SrV2O6 in C2/m, P = 2 GPa
functional: DFT (r2SCAN)
remark: without LO-TO splitting
top zone-centre optical mode: 926 cm⁻¹

Sr3InO in Pm-3m
functional: SevenNet-l3i5 (machine-learned potential)
remark: without LO-TO splitting
top zone-centre optical mode: 231 cm⁻¹

Ti2Ge5C7 in R3m, keeping the Ti2Si5C7 lattice
functional: DFT-PBEsol
remark: without LO-TO splitting
top zone-centre optical mode: 854 cm⁻¹

RuCuAl in Fmmm
functional: hybrid DFT (HSE06)
remark: without LO-TO splitting
top zone-centre optical mode: 375 cm⁻¹

SrMoF6 in P312, (11-20) biaxial strain, ε = +0.8%
functional: DFT-PBEsol
remark: without LO-TO splitting
top zone-centre optical mode: 607 cm⁻¹

ordered Sr0.5Ca0.5O in P4/mmm
functional: PET-OMat-S (machine-learned potential)
remark: without LO-TO splitting
top zone-centre optical mode: 368 cm⁻¹

Ca6SnSe2S6 in Fm-3m
functional: hybrid DFT (HSE06)
remark: without LO-TO splitting
top zone-centre optical mode: 297 cm⁻¹

LaIrZn in P-6m2, +2.4% uniaxial strain along [1-100], other dimensions held
functional: hybrid DFT (HSE06)
remark: without LO-TO splitting
top zone-centre optical mode: 203 cm⁻¹